Simulation summary

Calculations on a S-site vacancy (V_S) in CoAsS (No. 31) with r²SCAN with HSE06 band edges yield a transition level above valence band (0/-1) of 0.24 eV and a transition level below conduction band (0/-1) of 0.58 eV.
Calculations on an As substitutional on Ge (As_Ge) in Pb₃GeO₅ (No. 4) with r²SCAN with HSE06 band edges yield a transition level above valence band (+1/-1) of 2.46 eV and a transition level below conduction band (+1/-1) of 0.85 eV.
Calculations on a Se-site vacancy (V_Se) in Zn₄Se₃S (No. 160) (Wyckoff position 3a (0, 0, 0.81)) with DD-RSH-CAM (remark: further charges may be stable) yield a transition level above valence band (+2/0) of 1.75 eV, a transition level below conduction band (+2/0) of 1.34 eV, a transition level above valence band (0/-2) of 2.92 eV and a transition level below conduction band (0/-2) of 0.18 eV.
With r²SCAN+rVV10 with HSE06 band edges, we obtain for a Cd-site vacancy (V_Cd) in Sn₂CdCaSe₄ (No. 10) a transition level above valence band (0/-1) of 0.00 eV, a transition level below conduction band (0/-1) of 0.27 eV, a transition level above valence band (-1/-2) of 0.00 eV and a transition level below conduction band (-1/-2) of 0.27 eV.